Calculated properties

Task: estimate the DFT-PBEsol result for perovskite SrZrO3 with 1 Y for Zr and 1 interstitial H in 8 formula units (lowest arrangement found, stress-free, space group P1, pseudocubic axes a ≤ b ≤ c, single domain at 0 K and fixed strain) (remark: the same calculation in r2SCAN+rVV10 missed its lab check; the cell is polar, so this may be a frozen ferroelectric's response).
Answer: mean zero-frequency dielectric permittivity ε(0) 36.7, zero-frequency relative permittivity along a 36.4, static dielectric tensor component εbb 35.0 and static εr along c 38.7

Task: estimate the DFT-PBEsol result for (In, V) co-doped rutile TiO2 with 1 In and 1 V on Ti sites in 16 formula units (most stable arrangement identified, unstressed, Cm (No. 8), ideal rutile frame with a ≤ b, mechanically clamped monodomain at 0 K) (remark: the same calculation in r2SCAN+rVV10 missed its lab check; the cell is polar, so this may be a frozen ferroelectric's response; undoped rutile TiO2 comes out much too soft).
Answer: mean zero-frequency dielectric permittivity ε(0) 178, zero-frequency relative permittivity along a 162, static dielectric tensor component εbb 162 and static εr along c 210

Task: estimate the DFT-PBEsol result for Sr/Nb co-doped tetragonal HfO2 (P42/nmc) with 6.25% Sr and 12.5% Nb on the cation sites (cell and ions relaxed to zero stress, single Hf26Nb4Sr2O64 SQS cell) (remark: the same calculation in r2SCAN+rVV10 missed its lab check; the tetragonal cell is distorted, and is tetragonal only on average; linear only in small fields; functionals disagree widely).
Answer: mean static relative permittivity at constant strain 35.4, smallest principal value of εr^S (static) 20.1, ε2^S (static, ε1^S ≤ ε2^S ≤ ε3^S, principal values) 37.1 and largest eigenvalue of the static dielectric tensor at fixed strain 48.9

Task: estimate the DFT-PBEsol result for La-substituted m-phase Hf0.25Zr0.75O2 (P21/c) with a La cation fraction of 6.25% and a compensating O-vacancy fraction of 1.56% (cell and ions relaxed to zero stress, single Zr23Hf7La2O63 SQS cell).
Answer: mean static relative permittivity at constant strain 20.9, smallest principal value of εr^S (static) 17.3, ε2^S (static, ε1^S ≤ ε2^S ≤ ε3^S, principal values) 21.9 and largest eigenvalue of the static dielectric tensor at fixed strain 23.4

Q: What does DFT-PBEsol give for Hf0.75Zr0.25O2, tetragonal, S.G. P42/nmc, 3.12% of cation sites occupied by Ge (cell and ions relaxed to zero stress, single Hf23Zr8GeO64 SQS cell) (remark: the same calculation in r2SCAN+rVV10 missed its lab check; functionals disagree widely)?
A: The mean static relative permittivity at constant strain is 60.9, the smallest principal value of εr^S (static) is 19.4, the ε2^S (static, ε1^S ≤ ε2^S ≤ ε3^S, principal values) is 79.4 and the largest eigenvalue of the static dielectric tensor at fixed strain is 83.9.

Task: estimate the r2SCAN+rVV10 with PBEsol's Born charges and ε∞ result for Hf-doped rock-salt MgO with 2 Mg vacancies (2 Hf for Mg in 16 formula units) (lowest-energy arrangement among those sampled, no residual stress, space group C2/m, pseudocubic axes a ≤ b ≤ c, single domain, 0 K, constant-strain conditions) (remark: this method missed its lab check; r2SCAN+rVV10 misses the rise in permittivity seen in real (Be,Mg)O films).
Answer: mean zero-frequency dielectric permittivity ε(0) 12.2, zero-frequency relative permittivity along a 10.2, static dielectric tensor component εbb 13.2 and static εr along c 13.2

Q: What does DFT-PBEsol give for perovskite SrZrO3 with 2 Ta for Zr and 1 Sr vacancy in 8 formula units (lowest arrangement found, stress-free, space group P1, pseudocubic axes a ≤ b ≤ c, single domain at 0 K and fixed strain) (remark: the same calculation in r2SCAN+rVV10 missed its lab check; the cell is polar, so this may be a frozen ferroelectric's response)?
A: The mean zero-frequency dielectric permittivity ε(0) is 45.8, the zero-frequency relative permittivity along a is 46.9, the static dielectric tensor component εbb is 47.6 and the static εr along c is 42.8.

Q: What does DFT-HSE06 give for the tetragonal (P42/nmc) phase of Hf0.25Zr0.75O2 doped with Ga on 6.25% of cation sites, with 1.56% of the O sites vacant for charge compensation (cell and ions relaxed to zero stress, single Zr23Hf7Ga2O63 SQS cell) (remark: the same calculation in r2SCAN+rVV10 missed its lab check)?
A: The mean static relative permittivity at constant strain is 54.3, the smallest principal value of εr^S (static) is 19.0, the ε2^S (static, ε1^S ≤ ε2^S ≤ ε3^S, principal values) is 56.3 and the largest eigenvalue of the static dielectric tensor at fixed strain is 87.7.

Task: estimate the r2SCAN+rVV10 with PBEsol's Born charges and ε∞ result for anatase TiO2 with 3 B_Ti + 1 B_i per 16 f.u. (minimum-energy configuration among those examined, no residual stress, sp. gr. P1, anatase parent-cell axes (a ≤ b), monodomain at constant strain and 0 K) (remark: this method missed its lab check).
Answer: mean zero-frequency dielectric permittivity ε(0) 27.4, zero-frequency relative permittivity along a 33.8, static dielectric tensor component εbb 27.3 and static εr along c 21.0

Q: What does DFT-HSE06 give for the polar Pca2₁ phase of ZrO2 with 6.25 cat.% Mg and 12.5 cat.% Ta (cell and ions relaxed to zero stress, single Zr26Ta4Mg2O64 SQS cell)?
A: The mean static relative permittivity at constant strain is 25.9, the κ along the long axis a (static, fixed strain) is 21.3, the strain-clamped static dielectric constant εbb is 28.2 and the static dielectric constant along the polar c axis at fixed strain is 28.1.

Q: What does DFT-HSE06 give for monoclinic (P21/c) ZrO2 with Ba on 6.25% of the cation sites and Ta on 12.5% of the cation sites (stress-free, one quasi-random Zr26Ta4Ba2O64 cell) (remark: the monoclinic phase is strongly distorted)?
A: The mean static relative permittivity at constant strain is 22.2, the smallest principal value of εr^S (static) is 17.7, the ε2^S (static, ε1^S ≤ ε2^S ≤ ε3^S, principal values) is 23.3 and the largest eigenvalue of the static dielectric tensor at fixed strain is 25.7.

Task: estimate the DFT (LDA) result for Y-substituted m-phase Hf0.25Zr0.75O2 (P21/c) with an Y cation fraction of 6.25% and a compensating O-vacancy fraction of 1.56% (cell and ions relaxed to zero stress, single Zr23Hf7Y2O63 SQS cell).
Answer: mean static relative permittivity at constant strain 18.5, smallest principal value of εr^S (static) 15.7, ε2^S (static, ε1^S ≤ ε2^S ≤ ε3^S, principal values) 19.1 and largest eigenvalue of the static dielectric tensor at fixed strain 20.8